DFT results

r²SCAN on HSE06 geometries run on hexagonal La2O3 in P-3m1, complex of an yttrium substitutional on lanthanum and a germanium substitutional on lanthanum, charge 0, spin 1/2, about Cs symmetry, nucleus: La with 7 O at 2.37 to 2.83 Å, 3.87 Å from the atom with the most spin, mean of 2 alike (remark: this charge is never the stable one) finished: Voronoi spin population of the atom = 0.005 electrons
hybrid DFT (HSE06) run on tetragonal HfSiO4 in I41/amd, complex of a titanium substitutional on hafnium and a phosphorus substitutional on silicon, charge 0, spin 1/2, about C2v symmetry, nucleus: Hf with 8 O at 2.11 to 2.27 Å, 3.71 Å from the atom with the most spin, mean of 2 alike finished: Voronoi spin population of the atom = 0.003 electrons, integrated d spin density inside the atomic PAW sphere = 0.003 electrons
DD-PBE0 on HSE06 geometries run on monoclinic ZrO2 in P21/c, Ge on Zr's site next to Sc on Zr's site, charge 0, spin 1/2, about C1 symmetry, nucleus: Sc with 6 O at 2.05 to 2.28 Å, part of the defect, 2.85 Å from the atom with the most spin (remark: a lower, rearranged state exists) finished: Voronoi spin population of the atom = 0.003 electrons
hybrid DFT (HSE06) run on wurtzite GaN in P63mc, interstitial Mo, charge +2, spin 1, about Cs symmetry, nucleus: Mo with 6 N at 2.08 to 2.43 Å and 5 Ga at 2.31 to 2.69 Å, part of the defect and with the most spin finished: Voronoi spin population of the atom = 1.470 electrons, Ns↑ − Ns↓ in the atom's PAW sphere = 0.005 electrons, PAW-sphere p spin population of the atom = -0.001 electrons, integrated d spin density inside the atomic PAW sphere = 1.279 electrons, f-projected spin magnetization within the atom's PAW sphere = 0.001 electrons
r²SCAN on HSE06 geometries run on monoclinic HfO2 in P21/c, complex of a fluorine substitutional on oxygen and a barium substitutional on hafnium, charge 0, spin 1/2, on the O site with 3 Hf at a mean 2.08 Å, about C1 symmetry, nucleus: Hf with 7 O at 1.98 to 2.36 Å, 2.27 Å from the atom with the most spin (remark: this charge is never the stable one) finished: Voronoi spin population of the atom = -0.012 electrons
PBEsol on HSE06 geometries run on diamond cubic Si, complex of an interstitial chromium atom and a substitutional gallium dopant, charge +1, spin 2, about Cs symmetry, nucleus: Cr with 1 Ga at 2.46 Å and 9 Si at 2.52 to 2.82 Å, part of the defect and with the most spin finished: Voronoi spin population of the atom = 3.032 electrons
hybrid DFT (HSE06) run on 4H-SiC in P63mc, complex of a scandium substitutional on silicon and a gallium substitutional on silicon, 4H polytype, charge -1, spin 1/2, on the hexagonal site of Si and the quasi-cubic site of Si, about Cs symmetry, nucleus: Sc with 4 C at 2.10 to 2.17 Å, part of the defect, 2.12 Å from the atom with the most spin finished: Voronoi spin population of the atom = 0.103 electrons, Ns↑ − Ns↓ in the atom's PAW sphere = 0.005 electrons, PAW-sphere p spin population of the atom = 0.032 electrons, integrated d spin density inside the atomic PAW sphere = 0.103 electrons
hybrid DFT (HSE06) run on wurtzite AlN in P63mc, Zr on Al's site next to a vacancy of Al, charge -1, spin 1/2, about C1 symmetry, nucleus: Al with 4 N at 1.87 to 1.90 Å, 1.87 Å from the atom with the most spin finished: Voronoi spin population of the atom = 0.000 electrons, Ns↑ − Ns↓ in the atom's PAW sphere = -0.003 electrons, PAW-sphere p spin population of the atom = -0.005 electrons, integrated d spin density inside the atomic PAW sphere = 0.004 electrons
r²SCAN on HSE06 geometries run on cubic diamond (C), complex of a substitutional magnesium dopant and a substitutional boron dopant, charge +1, spin 1, about C3v symmetry, nucleus: C with 3 C at 1.48 to 1.50 Å and 1 Mg at 1.92 Å, with the most spin, mean of 3 alike finished: Voronoi spin population of the atom = 0.393 electrons
r²SCAN on HSE06 geometries run on rocksalt MgO, complex of a lithium substitutional on magnesium and a lithium substitutional on magnesium, charge -1, spin 1/2, about C2v symmetry, nucleus: Mg with 6 O at 2.04 to 2.13 Å, 2.1 Å from the atom with the most spin, mean of 2 alike (remark: HSE06, which gave the structure, may spread the hole too far) finished: Voronoi spin population of the atom = -0.001 electrons
hybrid DFT (HSE06) run on alpha-quartz SiO2 in P3221, C on O's site next to interstitial K, charge 0, spin 1/2, about C1 symmetry, nucleus: K with 8 O at 2.48 to 3.01 Å, part of the defect, 4.96 Å from the atom with the most spin finished: Voronoi spin population of the atom = 0.000 electrons
PBEsol on HSE06 geometries run on zincblende GaP in F-43m, gallium-on-phosphorus antisite, charge +1, spin 3/2, about Td symmetry, nucleus: Ga with 4 P at 2.35 to 2.37 Å, 5.97 Å from the atom with the most spin, mean of 12 alike (remark: the ground state is unsure) finished: Voronoi spin population of the atom = 0.018 electrons
hybrid DFT (HSE06) run on rutile SnO2 in P42/mnm, complex of an indium substitutional on tin and an indium substitutional on tin, charge 0, spin 1, about Cs symmetry, nucleus: Sn with 6 O at 2.01 to 2.18 Å, 3.96 Å from the atom with the most spin finished: Voronoi spin population of the atom = -0.006 electrons, Ns↑ − Ns↓ in the atom's PAW sphere = -0.003 electrons, PAW-sphere p spin population of the atom = -0.006 electrons, integrated d spin density inside the atomic PAW sphere = -0.003 electrons, f-projected spin magnetization within the atom's PAW sphere = 0.001 electrons
hybrid DFT (HSE06) run on C-type Y2O3, nickel substitutional on yttrium, charge -2, spin 1/2, on the Y site with 6 O at a mean 2.28 Å, about C1 symmetry, nucleus: Y with 6 O at 2.21 to 2.35 Å, 3.21 Å from the atom with the most spin finished: Voronoi spin population of the atom = -0.013 electrons, Ns↑ − Ns↓ in the atom's PAW sphere = -0.001 electrons, PAW-sphere p spin population of the atom = -0.003 electrons, integrated d spin density inside the atomic PAW sphere = -0.007 electrons, f-projected spin magnetization within the atom's PAW sphere = -0.001 electrons
r²SCAN on HSE06 geometries run on HfZrO4 in Pc, N on O's site next to Si on Hf's site, polar orthorhombic phase, Hf and Zr in alternate (001) planes, charge +2, spin 1/2, on the O site with 2 Hf and 2 Zr at a mean 2.19 Å, about C1 symmetry, nucleus: N with 1 O at 1.36 Å, 1 Si at 1.81 Å and 1 Zr at 2.39 Å, part of the defect and with the most spin finished: Voronoi spin population of the atom = 0.680 electrons
r²SCAN on HSE06 geometries run on sapphire (Al2O3), complex of a magnesium substitutional on aluminum and a fluorine substitutional on oxygen, charge +1, spin 1/2, about C1 symmetry, nucleus: F with 2 Al at 1.88 to 2.06 Å and 1 Mg at 1.93 Å, part of the defect, 4.11 Å from the atom with the most spin (remark: HSE06, which gave the structure, may spread the hole too far) finished: Voronoi spin population of the atom = 0.000 electrons
r²SCAN on HSE06 geometries run on zincblende SiGe, silver substitutional on silicon, an ordered alloy, charge 0, spin 1/2, about Cs symmetry, nucleus: Si with 4 Ge at 2.36 to 2.40 Å, 4.78 Å from the atom with the most spin (remark: not the lowest state that a search found; not HSE06's ground state; may be spin-contaminated; sensitive to the k-mesh) finished: Voronoi spin population of the atom = -0.016 electrons
PBEsol on HSE06 geometries run on beta-Si3N4, vanadium substitutional on silicon, charge -2, spin 3/2, about Cs symmetry, nucleus: Si with 4 N at 1.63 to 1.76 Å, 2.95 Å from the atom with the most spin, mean of 2 alike finished: Voronoi spin population of the atom = 0.050 electrons
DD-PBE0 on HSE06 geometries run on beta-Ga2O3 in C2/m, complex of a magnesium substitutional on gallium and an iron substitutional on gallium, charge -1, spin 5/2, on the Ga site with 6 O at a mean 2.00 Å and the Ga site with 6 O at a mean 2.00 Å, about C1 symmetry, nucleus: Fe with 6 O at 1.89 to 2.17 Å, part of the defect and with the most spin finished: Voronoi spin population of the atom = 4.309 electrons
r²SCAN on HSE06 geometries run on zinc-blende GaAs in F-43m, Sn on Ga's site next to a vacancy of Ga, charge -1, spin 1/2, about C1 symmetry, nucleus: Sn with 4 As at 2.58 to 2.61 Å, part of the defect, 4.6 Å from the atom with the most spin (remark: probably depends on the cell's size; sensitive to the k-mesh) finished: Voronoi spin population of the atom = 0.001 electrons
r²SCAN on HSE06 geometries run on zincblende InP, manganese substitutional on indium, charge -1, spin 5/2, about Td symmetry, nucleus: P with 4 In at 2.55 to 2.57 Å, 6.43 Å from the atom with the most spin, mean of 12 alike finished: Voronoi spin population of the atom = 0.007 electrons